{"formula": "alpha-Al2O3", "sg": "R-3c", "case": "vacancy–C complex (V_O–C_O), net spin 0 μB at charge +2 and 1 μB at charge +1, in a metastable form at charge +2", "xc": "DFT-r2SCAN", "remark": "a lower electronic state was found; such values missed their lab check", "Franck–Condon energy EFC in final charge state +2, from the ground-state geometry of initial charge state +1 [eV]": 1.22, "Franck–Condon energy EFC in final charge state +1, from the ground-state geometry of initial charge state +2 [eV]": 3.19}
{"formula": "C", "sg": "Fd-3m", "case": "Ti on a lattice site, net spin 1 μB at charge +1 and 0 μB at charge 0", "xc": "HISS", "remark": "such values missed their lab check", "Franck–Condon energy EFC in final charge state +1, from the ground-state geometry of initial charge state 0 [eV]": 0.31, "S (q = +1, from the q = 0 geometry)": 4.1, "accepting-mode phonon energy ħΩ for charge state +1, along the +1/0 configuration coordinate [meV]": 76, "Franck–Condon energy EFC in final charge state 0, from the ground-state geometry of initial charge state +1 [eV]": 0.33, "S (q = 0, from the q = +1 geometry)": 4.1, "accepting-mode phonon energy ħΩ for charge state 0, along the +1/0 configuration coordinate [meV]": 82}
{"formula": "monoclinic HfO2", "sg": "P21/c", "case": "Lu–Lu complex (Lu_Hf–Lu_Hf), net spin 0 μB at charge 0 and 1 μB at charge -1, in a metastable form at charge -1", "xc": "HISS", "remark": "one charge is never the lowest (negative U); from an extrapolated curve; such values missed their lab check", "Franck–Condon energy EFC in final charge state 0, from the ground-state geometry of initial charge state -1 [eV]": 3.69}
{"formula": "Si", "case": "F–C complex (F_i–C_Si), net spin 0 μB at charge +1 and 1 μB at charge 0", "xc": "DFT-r2SCAN", "remark": "one charge is never the lowest (negative U); from an extrapolated curve; such values missed their lab check", "Franck–Condon energy EFC in final charge state 0, from the ground-state geometry of initial charge state +1 [eV]": 0.07, "S (q = 0, from the q = +1 geometry)": 3.2}
{"formula": "Hf1 O4 Zr1", "sg": "Pc", "case": "vacancy–Ga complex (V_O–Ga_Hf), on the O site with 2 Hf + 1 Zr neighbours at a mean 2.11 Å, net spin 1 μB at charge -2 and 0 μB at charge -3", "xc": "DD-r2SCAN", "remark": "it has rearranged away from the named sites; such values missed their lab check", "Franck–Condon energy EFC in final charge state -2, from the ground-state geometry of initial charge state -3 [eV]": 0.89, "S (q = -2, from the q = -3 geometry)": 33, "accepting-mode phonon energy ħΩ for charge state -2, along the -2/-3 configuration coordinate [meV]": 21, "Franck–Condon energy EFC in final charge state -3, from the ground-state geometry of initial charge state -2 [eV]": 0.81, "S (q = -3, from the q = -2 geometry)": 27, "accepting-mode phonon energy ħΩ for charge state -3, along the -2/-3 configuration coordinate [meV]": 22}
{"formula": "Ga1 N1", "case": "Zn–Mg complex (Zn_Ga–Mg_Ga), net spin 1 μB at charge -1 and 0 μB at charge -2", "xc": "HISS", "remark": "the pair isn't bound at some charges; such values missed their lab check", "Franck–Condon energy EFC in final charge state -1, from the ground-state geometry of initial charge state -2 [eV]": 0.61, "S (q = -1, from the q = -2 geometry)": 16, "accepting-mode phonon energy ħΩ for charge state -1, along the -1/-2 configuration coordinate [meV]": 33, "Franck–Condon energy EFC in final charge state -2, from the ground-state geometry of initial charge state -1 [eV]": 0.77, "S (q = -2, from the q = -1 geometry)": 17, "accepting-mode phonon energy ħΩ for charge state -2, along the -1/-2 configuration coordinate [meV]": 40}